When the (100) surface of HfZrN2O [I4mm] (6.0 Å film) is calculated with HSE06, the conduction band minimum below the vacuum level is 1.75 eV.

When the (110) tetragonal Ba3N2OZn surface [#123] (14.4 Å film) is calculated with LDA, the conduction band minimum below the vacuum level is 2.47 eV.

When a neutral V vacancy in a sheet of MgV2O2F8 (26-atom cell) is calculated with PBEsol (remark: doubtful), the conduction band minimum below the vacuum level is 9.03 eV.

When the (001) monoclinic CsF2Tl surface [#12] (10.8 Å film) is calculated with LDA, the conduction band minimum below the vacuum level is 2.22 eV.

When the (010) laurionite-type HIOPb surface (10.4 Å film) is calculated with sX-LDA, the conduction band minimum below the vacuum level is 2.60 eV.

When the (001) cubic CoPTe surface [#198] (11.5 Å film) is calculated with PBEsol, the conduction band minimum below the vacuum level is 4.66 eV.

We ran HSE06 on the (010) surface plane of orthorhombic gallium tantalate (GaTaO4) [#33] (9.3 Å film) and found that its conduction band minimum below the vacuum level is 4.24 eV.

We ran HSE06 on the (010) monoclinic KOTl surface [#12] (7.2 Å film) and found that its conduction band minimum below the vacuum level is 1.95 eV.

We ran r²SCAN on the (0001) surface plane of hexagonal tin (Sn) [#194] (15.1 Å film, hydrogen-capped) and found that its conduction band minimum below the vacuum level is 4.42 eV.

When a nanosheet of monoclinic SSeSn [#10] (1 layer) is calculated with HSE06+D3, the conduction band minimum below the vacuum level is 4.95 eV.

We ran r²SCAN on the (11-20) surface of CaZnGe [P-6m2] (8.4 Å film) and found that its conduction band minimum below the vacuum level is 3.57 eV.

We ran r2SCAN+D3(BJ) on the (11-20) trigonal GeIO6Rb surface [#149] (10.1 Å film) and found that its conduction band minimum below the vacuum level is 4.85 eV.

When a V_Si^0 center (site 3 of 3) in a sheet of silicon arsenide (SiAs) (36-atom cell) is calculated with mBEEF, the conduction band minimum below the vacuum level is 4.86 eV.

When a nanosheet of monoclinic HfS4Sn [#11] (2 layers) is calculated with TASK, the conduction band minimum below the vacuum level is 4.89 eV.

When a nanosheet of rhombohedral scandium(III) selenide (Sc2Se3) [#166] (2 layers) is calculated with r2SCAN+rVV10, the conduction band minimum below the vacuum level is 4.92 eV.

We ran r²SCAN on the (11-20) rhombohedral AcCsSSe surface [#160] (8.9 Å film) and found that its conduction band minimum below the vacuum level is 1.48 eV.